First-principles data

| Formula | Symmetry | Case | measured | Method | Remark | Work function [eV] |
|---|---|---|---|---|---|---|
| (010) HfNiSi3 surface | No. 65 | film thickness 10.1 Å | - | DFT-LDA | - | 5.45 |
| (11-20) Pt2NiCuAl6 surface | No. 156 | film thickness 6.2 Å | - | HSE06 hybrid DFT | - | 4.73 |
| (100) Ca3Ir2B surface | No. 15 | film thickness 9.0 Å | - | HSE06 hybrid DFT | - | 3.10 |
| (100) TaWMo2 surface | No. 71 | film thickness 11.1 Å | - | r2SCAN+SOC | - | 4.10 |
| (001) RuRh5Al6 surface | No. 71 | film thickness 18.9 Å | - | HSE03 | - | 4.69 |
| (101) ordered Mg2In2.5Ga0.5 surface | No. 123 | film thickness 12.8 Å | - | N12 | doubtful: the cells may differ in a second way, such as a distortion that only some of them made, so their differences needn't come from the stated change | 3.46 |
| (11-20) Ca2RhAl surface | No. 160 | film thickness 8.4 Å | - | r2SCAN meta-GGA | - | 3.19 |
| (10-10) Ba2Pt3Zn6 surface | No. 189 | film thickness 20.3 Å | - | HSE06 hybrid DFT | - | 2.77 |
| Ta3Pt4 | - | film, in (110) orientation,, ~7 Å thick, outermost Ta replaced by Nb | - | GGA-PBEsol | - | 4.71 |
| (10-10) Ir7Rh2 surface | No. 162 | film thickness 8.1 Å | - | DFT-LDA | - | 5.22 |
| (101) MgSc5Pt4 surface | No. 123 | film thickness 9.8 Å | - | HSE12s | - | 3.81 |
| (110) Fe3Al5 surface | No. 123 | film thickness 10.4 Å | - | r2SCAN+rVV10 | doubtful | 4.58 |
| Ba3Zn2Ge4 | - | (110) film, about 8 Å thick (on the ordered crystal's own axes) | - | AM05 | doubtful | 2.56 |
| cobalt distannide (CoSn2) | - | film, in (100) orientation,, ~13 Å thick, outermost Sn replaced by Zr | - | DFT-LDA | - | 3.17 |
| (110) YAuAgAl surface | No. 216 | film thickness 4.8 Å | - | TASK | - | 2.88 |
| (100) CaCo2B2N surface | No. 139 | film thickness 6.9 Å | - | r2SCAN+rVV10 | - | 3.86 |
| (11-20) TiHf2NbC4 surface | No. 160 | film thickness 4.8 Å | - | r2SCAN meta-GGA | - | 3.77 |
| (010) NbTi5C6 surface | No. 12 | film thickness 9.2 Å | - | v2-sregTM | - | 3.81 |
| (10-10) Fe6Co5Ni surface | No. 164 | film thickness 3.4 Å | - | GGA-PBEsol | - | 4.39 |
| (001) Ti2NbSi6 surface | No. 21 | film thickness 19.7 Å | - | BEEF-vdW | - | 4.05 |
| YTe2 | - | (100) film, about 11 Å thick | - | r2SCAN meta-GGA | - | 5.32 |
| (101) V3Rh2 surface | No. 139 | film thickness 8.6 Å | - | r2SCAN meta-GGA | - | 4.35 |
| (100) HfWO4 surface | No. 109 | film thickness 10.2 Å | - | r2SCAN meta-GGA | - | 3.81 |
| (100) V7Sn surface | No. 139 | film thickness 4.3 Å | - | GGA-PBEsol | - | 4.44 |
| Ba3Al4 | Immm | (010) surface, 12.7 Å film | - | DFT-LDA | - | 1.58 |
| (110) Ca2YAg surface | No. 99 | film thickness 12.9 Å | - | optB88-vdW | - | 2.97 |
| (001) AuSn surface | No. 62 | film thickness 11.1 Å | - | TASK | - | 3.92 |
| (100) Zr2Pt2Ga surface | No. 15 | film thickness 8.8 Å | - | DFT-LDA | - | 3.74 |
| Sn4Bi2P | R-3m | (10-11) surface, 11.0 Å film | - | TM | - | 4.04 |
| (0001) C40 chromium disilicide surface | - | film thickness 8.4 Å | CrSi2 (P6222): work function = 3.7 eV | DFT-LDA | - | 4.46 |
| Fe2TlS2 | I4/mmm | (100) surface, 7.3 Å film | - | HSE06 hybrid DFT | doubtful | 4.37 |
| La2ScGe2 | - | film, in (100) orientation,, ca. 8 Å thick, in the ordered crystal's own setting, outermost La sites occupied by Lu | - | optB88-vdW | - | 3.10 |